Simulation summary

- the product complex of the gas-phase reaction Hf(CH3CH(CH3)O)4 + SiH3OH → Hf(CH3CH(CH3)O)3(OSiH3) + CH3CH(CH3)OH, singlet; second reactant: a molecular model of a lone silanol, in its smallest model; surface modeled: silica: r2SCAN-D4//ωB97X-D3(BJ) (remark: not checked against measurements) relative enthalpy at 298 K (vs. separated reactants) -83.6 kJ mol⁻¹
- the product complex of the gas-phase ligand exchange TaBr5 + Al(CH3)3 → Ta(CH3)Br4 + Al(CH3)2Br, singlet: ωB97M-V//ωB97X-D3(BJ) (remark: not checked against measurements) relative enthalpy at 298 K (vs. separated reactants) -122.4 kJ mol⁻¹
- pre-reactive complex of the abstraction Al(C₂H₅)₃ + OH → Al(CH₃CH)(C₂H₅)₂ + H₂O in the gas phase, total electron spin 1/2: PW6B95-D3(BJ)//ωB97X-D3(BJ) (remark: not checked against measurements) relative enthalpy at 298 K (vs. separated reactants) -264.4 kJ mol⁻¹
- product complex of the gas-phase reaction Ti(N(CH3)2)4 + cyclo[NHSiH2NHSiH2] → Ti(cyclo[NSiH2NHSiH2])(N(CH3)2)3 + HN(CH3)2, singlet; second reactant: a molecular model of a silazane ring of two Si; surface modeled: silicon nitride: PBE0-D3(BJ)//ωB97X-D3(BJ) (remark: not checked against measurements; a structure keeps a stray imaginary mode) relative enthalpy at 298 K (vs. separated reactants) -70.9 kJ mol⁻¹
- reactant complex (RC) for the ligand-exchange reaction Al(CH₃)₂Cl + AlH₃ → AlH(CH₃)Cl + AlH₂(CH₃) in the gas phase, in the singlet electronic state: PW6B95-D3(BJ)//ωB97X-D3(BJ) (remark: not checked against measurements) relative enthalpy at 298 K (vs. separated reactants) -137.5 kJ mol⁻¹
- reactant-complex minimum on the gas-phase potential energy surface for HfCl₄ + Si(OCH₃)(OSiH₃)₃ → Hf(CH₃O)Cl₃ + SiCl(OSiH₃)₃, singlet; second reactant: a molecular model of a methoxy group; surface modeled: silica: PBE0-D3(BJ)//ωB97X-D3(BJ) (remark: not checked against measurements) relative enthalpy at 298 K (vs. separated reactants) -89.6 kJ mol⁻¹
- reactant complex of the gas-phase oxidative addition Ru(dmbd)(CO)2 + H2O → RuH(dmbd)(OH)(CO)2, singlet; dmbd: 2,3-dimethylbutadiene: PBE0-D3(BJ)//ωB97X-D3(BJ) (remark: not checked against measurements) relative enthalpy at 298 K (vs. separated reactants) -52.5 kJ mol⁻¹
- the product complex of the gas-phase ligand exchange Pt(acac)2 + AlH3 → PtH(acac) + AlH2(acac), singlet; acac: acetylacetonate: ωB97M-V//ωB97X-D3(BJ) (remark: not checked against measurements) relative enthalpy at 298 K (vs. separated reactants) -191.9 kJ mol⁻¹
- ligand-exchange intermediate for Ga(CH₃)₃(g) + AlI₃(g) → Ga(CH₃)₂I(g) + Al(CH₃)I₂(g), singlet, with both the reactant and the product bonds: PBE0-D3(BJ)//ωB97X-D3(BJ) (remark: not checked against measurements) relative enthalpy at 298 K (vs. separated reactants) -96.6 kJ mol⁻¹
- the reactant complex of the gas-phase abstraction AlH(CH3)2 + H → AlH(CH2)(CH3) + H2, doublet: ωB97M-V//ωB97X-D3(BJ) (remark: not checked against measurements) relative enthalpy at 298 K (vs. separated reactants) -39.3 kJ mol⁻¹
- product adduct in the gas-phase ligand-exchange reaction of MoO₂Br₂ with Zn(C₂H₅)₂ to give MoO₂(C₂H₅)Br and Zn(C₂H₅)Br, in the singlet electronic state: r2SCAN-D4//ωB97X-D3(BJ) (remark: not checked against measurements) relative enthalpy at 298 K (vs. separated reactants) -98.5 kJ mol⁻¹
- pre-reactive complex of MoOCl₃ and BH₃ in their gas-phase addition to form MoH(BH₂O)Cl₃, total electron spin 1/2: PBE0-D3(BJ)//ωB97X-D3(BJ) (remark: not checked against measurements) relative enthalpy at 298 K (vs. separated reactants) -112.5 kJ mol⁻¹
- reactant complex of the gas-phase reaction Zr(N(CH3)2)4 + SiH3OH → Zr(N(CH3)2)3(OSiH3) + HN(CH3)2, singlet; second reactant: a molecular model of a lone silanol, in its smallest model; surface modeled: silica: PBE0-D3(BJ)//ωB97X-D3(BJ) (remark: not checked against measurements) relative enthalpy at 298 K (vs. separated reactants) -65.5 kJ mol⁻¹
- reactant complex (RC) for the ligand-exchange reaction SiHCl₃ + AlCl₃ → SiCl₄ + AlHCl₂ in the gas phase, in the singlet electronic state: PW6B95-D3(BJ)//ωB97X-D3(BJ) (remark: not checked against measurements) relative enthalpy at 298 K (vs. separated reactants) -38.9 kJ mol⁻¹
- reactant complex for HfCl₄ + Si(NH₂)(OSiH₃)₃ → Hf(NHSi(OSiH₃)₃)Cl₃ + HCl in the gas phase, singlet; second reactant: a molecular model of an amino group on oxide; surface modeled: silicon oxynitride: PW6B95-D3(BJ)//ωB97X-D3(BJ) (remark: not checked against measurements) relative enthalpy at 298 K (vs. separated reactants) -129.5 kJ mol⁻¹
- intermediate of the gas-phase silylation Rh(CH2CHCHCH2)Cp + SiH4 → Rh(CH2CHCHCH2)(SiH3) + CpH, singlet, whose only reacting bonds are the old Rh-C and the new Rh-Si, off the path: PBE0-D3(BJ)//ωB97X-D3(BJ) (remark: not checked against measurements) relative enthalpy at 298 K (vs. separated reactants) -29.8 kJ mol⁻¹
- pre-reaction complex in the gas-phase reaction of HN(CH₃)₂ with cyclo[OSiH₂OSiH₂] to give CH₃N(CH₃)SiH₂OSiH₂OH, singlet; second reactant: a molecular model of a siloxane ring of two Si; surface modeled: silica: r2SCAN-D4//ωB97X-D3(BJ) (remark: not checked against measurements) relative enthalpy at 298 K (vs. separated reactants) -68.1 kJ mol⁻¹
- TiF₄·CH₃CH(CH₃)OH adduct preceding gas-phase protolysis to Ti(CH₃CH(CH₃)O)F₃ and HF, in the singlet electronic state: r2SCAN-D4//ωB97X-D3(BJ) (remark: not checked against measurements) relative enthalpy at 298 K (vs. separated reactants) -65.2 kJ mol⁻¹
- product adduct in the gas-phase ligand-exchange reaction of TiI₄ with Al(C₂H₅)₃ to give Ti(C₂H₅)I₃ and Al(C₂H₅)₂I, in the singlet electronic state: r2SCAN-D4//ωB97X-D3(BJ) (remark: not checked against measurements) relative enthalpy at 298 K (vs. separated reactants) -59.4 kJ mol⁻¹
- the reactant complex of the gas-phase addition MoO2Cl2 + N2H4 → MoO(NH2NH)(OH)Cl2, singlet: r2SCAN-D4//ωB97X-D3(BJ) (remark: not checked against measurements) relative enthalpy at 298 K (vs. separated reactants) -87.5 kJ mol⁻¹
- product complex of the gas-phase reaction Hf(CH3O)(MeCp)2(CH3) + Si(NH2)4 → Hf(NHSi(NH2)3)(CH3O)(MeCp)(CH3) + MeCpH, singlet; second reactant: a molecular model of an amino group; surface modeled: silicon nitride; MeCpH: 1-methylcyclopentadiene: r2SCAN-D4//ωB97X-D3(BJ) (remark: not checked against measurements) relative enthalpy at 298 K (vs. separated reactants) 4.1 kJ mol⁻¹
- post-reaction complex of the gas-phase protolysis Ir(CH₂CHCH₂)(CO)₃ + HI → IrI(CO)₃ + CH₃CHCH₂, in the singlet electronic state: ωB97M-V//ωB97X-D3(BJ) (remark: not checked against measurements) relative enthalpy at 298 K (vs. separated reactants) -127.9 kJ mol⁻¹
- product adduct in the gas-phase ligand-exchange reaction of MoI₄ with AlH₃ to give MoHI₃ and AlH₂I, total spin 1: ωB97M-V//ωB97X-D3(BJ) (remark: not checked against measurements) relative enthalpy at 298 K (vs. separated reactants) -141.2 kJ mol⁻¹
- the product complex of the gas-phase silylation Rh(acac)3 + SiH4 → Rh(SiH3)(acac)2 + Hacac, singlet; Hacac: acetylacetone (enol), acac: acetylacetonate: ωB97M-V//ωB97X-D3(BJ) (remark: not checked against measurements) relative enthalpy at 298 K (vs. separated reactants) -31.7 kJ mol⁻¹
- product adduct in the gas-phase ligand-exchange reaction of SnCl₂ with Zn(C₂H₅)₂ to give Sn(C₂H₅)Cl and Zn(C₂H₅)Cl, in the singlet electronic state: PW6B95-D3(BJ)//ωB97X-D3(BJ) (remark: not checked against measurements) relative enthalpy at 298 K (vs. separated reactants) -113.9 kJ mol⁻¹
- the reactant complex of the gas-phase ligand exchange Al(CH3)2Cl + BH3 → AlH(CH3)Cl + BH2CH3, singlet: ωB97M-V//ωB97X-D3(BJ) (remark: not checked against measurements) relative enthalpy at 298 K (vs. separated reactants) -80.0 kJ mol⁻¹
- product adduct in the gas-phase ligand-exchange reaction of Rh(CH₂CHCH₂)₃ with Si₂H₆ to give RhH(CH₂CHCH₂)₂ and CH₂CHCH₂SiH₂SiH₃, in the singlet electronic state: ωB97M-V//ωB97X-D3(BJ) (remark: not checked against measurements) relative enthalpy at 298 K (vs. separated reactants) -26.2 kJ mol⁻¹
- the reactant complex of the gas-phase reaction HfCp2Cl2 + cyclo[OSiH2OSiH2] → Hf(OSiH2OSiH2Cl)Cp2Cl, singlet; second reactant: a molecular model of a siloxane ring of two Si; surface modeled: silica: PBE0-D3(BJ)//ωB97X-D3(BJ) (remark: not checked against measurements) relative enthalpy at 298 K (vs. separated reactants) -50.0 kJ mol⁻¹
- reactant complex of the gas-phase oxidative addition Ru(CH3)Cp(CO) + Si2H6 → Ru(SiH3)2(CH3)Cp(CO), in the singlet electronic state: r2SCAN-D4//ωB97X-D3(BJ) (remark: not checked against measurements) relative enthalpy at 298 K (vs. separated reactants) -165.8 kJ mol⁻¹
- product complex of the gas-phase oxygen transfer Ru(C6H6) + N2O → RuO(C6H6) + N2, total spin 1: r2SCAN-D4//ωB97X-D3(BJ) (ωB97X-V for some structures) (remark: not checked against measurements) relative enthalpy at 298 K (vs. separated reactants) -325.8 kJ mol⁻¹
- reactant-complex minimum on the gas-phase potential energy surface for Si(OCH₃)₃(CH₂CH₂CH₃) + SiH₃OH → Si(OCH₃)₂(OSiH₃)(CH₂CH₂CH₃) + CH₃OH, singlet; second reactant: a molecular model of a lone silanol, in its smallest model; surface modeled: silica: ωB97M-V//ωB97X-D3(BJ) (remark: not checked against measurements) relative enthalpy at 298 K (vs. separated reactants) -33.3 kJ mol⁻¹
- reactant-side complex (gas-phase protolysis, SiHCl₃ + N₂H₄ → SiHCl₂NHNH₂ + HCl), in the singlet electronic state: r2SCAN-D4//ωB97X-D3(BJ) (remark: not checked against measurements) relative enthalpy at 298 K (vs. separated reactants) -34.3 kJ mol⁻¹